Computed values

Sc5Si3/SiGe(001) stack | r2SCAN with HSE06 band edges | Schottky barrier to the conduction band: 0.347 eV | Schottky barrier to the valence band: 0.687 eV
Pm-3m ScPt(111) on P63/mmc MoTe2(0001) | r2SCAN+rVV10 with HSE06 band edges (remark: this method failed a lab check: a barrier's change between two metals on one substrate) | Schottky barrier to the conduction band: 0.391 eV | Schottky barrier to the valence band: 0.818 eV
rhombohedral Bi(01-12) on top of orthorhombic Si2CN4(100) | r2SCAN+rVV10 with HSE06 band edges (remark: this method failed a lab check: a barrier's change between two metals on one substrate) | Schottky barrier to the conduction band: 3.56 eV | Schottky barrier to the valence band: 2.20 eV
SnS monolayer/MoSi2(110) | r2SCAN+rVV10 with HSE06 band edges (remark: this method failed a lab check: a barrier's change between two contacts, against spectra) | Schottky barrier to the conduction band: 0.675 eV | Schottky barrier to the valence band: 1.46 eV
bcc Nb(110) on top of orthorhombic Si2N2O(110), coincidence cell 2 | r2SCAN+rVV10 with HSE06 band edges (remark: this method failed a lab check: a barrier's change between two metals on one substrate) | Schottky barrier to the conduction band: 3.42 eV | Schottky barrier to the valence band: 3.23 eV
P6/mmm LaGa2(10-12) on I-42d ZnSnSb2(100), fit 2 | r2SCAN+rVV10 with HSE06 band edges (remark: this method failed a lab check: a barrier's change between two metals on one substrate) | Schottky barrier to the conduction band: 0.459 eV | Schottky barrier to the valence band: -0.0969 eV
GaN with an a-Al0.7Pr0.3O1.5 overlayer | r2SCAN with hybrid band edges (remark: a learned potential made the glass; this method failed a lab check: barrier for electrons; 4f levels left out) | CBO (Al0.7Pr0.3O1.5 − GaN): 2.21 eV
cubic Ca(111) on top of cubic Ge(111) | r2SCAN+rVV10 with HSE06 band edges (remark: this method failed a lab check: a barrier's change between two metals on one substrate) | Schottky barrier to the conduction band: 0.319 eV | Schottky barrier to the valence band: 0.352 eV
orthorhombic BiTi8O7(010) on top of hexagonal BaAgP(0001) | r2SCAN+rVV10 with HSE06 band edges (remark: this method failed a lab check: a barrier's change between two metals on one substrate) | Schottky barrier to the conduction band: 0.916 eV | Schottky barrier to the valence band: -0.181 eV
B27-TiB(001) on top of sodalite-type Ca4Al6O13(100) | r2SCAN+rVV10 with HSE06 band edges (remark: this method failed a lab check: a barrier's change between two metals on one substrate) | Schottky barrier to the conduction band: 0.789 eV | Schottky barrier to the valence band: 4.81 eV
cubic ScSe(100) on top of monoclinic Ba2ZnO3(001) | r2SCAN+rVV10 with HSE06 band edges (remark: this method failed a lab check: a barrier's change between two metals on one substrate) | Schottky barrier to the conduction band: 0.474 eV | Schottky barrier to the valence band: 4.00 eV
tetragonal MoO2(101) on top of cubic MgAl2O4(111) | r2SCAN+rVV10 with HSE06 band edges (remark: this method failed a lab check: a barrier's change between two metals on one substrate) | Schottky barrier to the conduction band: 3.69 eV | Schottky barrier to the valence band: 3.58 eV
hexagonal WC(11-20) on top of HfO2(011) (Pbca) | r2SCAN+rVV10 with HSE06 band edges (remark: this method failed a lab check: a barrier's change between two metals on one substrate) | Schottky barrier to the conduction band: 1.84 eV | Schottky barrier to the valence band: 4.17 eV
fcc Cu(100) on top of cubic SrTiO3(100), coincidence cell 2 | r2SCAN+rVV10 with HSE06 band edges (remark: this method failed a lab check: a barrier's change between two metals on one substrate) | Schottky barrier to the conduction band: 0.254 eV | Schottky barrier to the valence band: 3.08 eV
orthorhombic Co2Si(100) on top of orthorhombic OsAs2(010) | r2SCAN+rVV10 with HSE06 band edges (remark: this method failed a lab check: a barrier's change between two metals on one substrate) | Schottky barrier to the conduction band: 0.157 eV | Schottky barrier to the valence band: 1.10 eV
monoclinic Hf2Te(001) on top of tetragonal Sr3Ti2O7(001) | r2SCAN+rVV10 with HSE06 band edges (remark: this method failed a lab check: a barrier's change between two metals on one substrate) | Schottky barrier to the conduction band: -0.0335 eV | Schottky barrier to the valence band: 3.49 eV
Cd/ZnSe(110) stack | r2SCAN with HSE06 band edges (remark: this method failed a lab check: a barrier's change between two contacts on one III–V crystal; this method failed a lab check: a barrier's change between two nitrides or other such compounds on Si or Ge) | Schottky barrier to the conduction band: 1.01 eV | Schottky barrier to the valence band: 1.28 eV
CsCl-type TbZn(100) on top of rhombohedral BaTiF6(11-20) | r2SCAN+rVV10 with HSE06 band edges (remark: this method failed a lab check: a barrier's change between two metals on one substrate; 4f levels left out) | Schottky barrier to the conduction band: 0.397 eV | Schottky barrier to the valence band: 6.24 eV
hexagonal Zr3Al3C5(0001) on top of orthorhombic SrBi2Ta2O9(100), coincidence cell 2 | r2SCAN+rVV10 with HSE06 band edges (remark: this method failed a lab check: a barrier's change between two metals on one substrate) | Schottky barrier to the conduction band: 0.857 eV | Schottky barrier to the valence band: 2.88 eV
Rh(111) on GaPO4(01−12) (berlinite structure) | r2SCAN+rVV10 with HSE06 band edges | Schottky barrier to the conduction band: 2.49 eV
Ta(110) on YF3(001) (β-YF3 structure) | r2SCAN+rVV10 with HSE06 band edges | Schottky barrier to the conduction band: 3.47 eV
bcc Ta(110) on top of orthorhombic SiSe2(010) | r2SCAN+rVV10 with HSE06 band edges (remark: this method failed a lab check: a barrier's change between two metals on one substrate) | Schottky barrier to the conduction band: 1.55 eV | Schottky barrier to the valence band: 1.11 eV
I4/mmm TiAl3(101) on P63mc CdS(10-10), fit 2 | r2SCAN+rVV10 with HSE06 band edges (remark: this method failed a lab check: a barrier's change between two metals on one substrate) | Schottky barrier to the conduction band: 0.0466 eV | Schottky barrier to the valence band: 2.14 eV
InSe monolayer/Ti(0001) | r2SCAN+rVV10 with HSE06 band edges (remark: the sheet didn't stay whole; this method failed a lab check: a barrier's change between two contacts, against spectra) | Schottky barrier to the conduction band: 1.03 eV | Schottky barrier to the valence band: 1.38 eV
cubic CoSi(110) on top of hexagonal BN(0001) | r2SCAN+rVV10 with HSE06 band edges (remark: this method failed a lab check: a barrier's change between two metals on one substrate) | Schottky barrier to the conduction band: 3.44 eV | Schottky barrier to the valence band: 2.08 eV
orthorhombic SrSn(010) on top of monoclinic Bi2Se3O10(11-1) | r2SCAN+rVV10 with HSE06 band edges (remark: this method failed a lab check: a barrier's change between two metals on one substrate) | Schottky barrier to the conduction band: 0.285 eV | Schottky barrier to the valence band: 4.41 eV
TiN(001) on LaScO3(001) (orthorhombic perovskite structure) | r2SCAN+rVV10 with HSE06 band edges | Schottky barrier to the conduction band: 1.69 eV
cubic NiAl(110) on top of rhombohedral NaHF2(01-12) | r2SCAN+rVV10 with HSE06 band edges (remark: this method failed a lab check: a barrier's change between two metals on one substrate) | Schottky barrier to the conduction band: 3.10 eV | Schottky barrier to the valence band: 6.31 eV
Fm-3m Al(110) on R3m BaTiO3(11-20) | r2SCAN+rVV10 with HSE06 band edges (remark: this method failed a lab check: a barrier's change between two metals on one substrate) | Schottky barrier to the conduction band: 0.216 eV | Schottky barrier to the valence band: 3.45 eV
fcc Cu(111) on top of cubic K2O(111), coincidence cell 2 | r2SCAN+rVV10 with HSE06 band edges (remark: this method failed a lab check: a barrier's change between two metals on one substrate) | Schottky barrier to the conduction band: 2.57 eV | Schottky barrier to the valence band: 0.647 eV
MoSe2 monolayer/W(100) | r2SCAN+rVV10 with HSE06 band edges (remark: the sheet didn't stay whole; this method failed a lab check: a barrier's change between two contacts, against spectra) | Schottky barrier to the conduction band: 0.819 eV | Schottky barrier to the valence band: 0.986 eV
P42/mnm IrO2(100) on R3m BaTiO3(11-20), fit 2 | r2SCAN+rVV10 with HSE06 band edges (remark: this method failed a lab check: a barrier's change between two metals on one substrate) | Schottky barrier to the conduction band: 1.23 eV | Schottky barrier to the valence band: 2.44 eV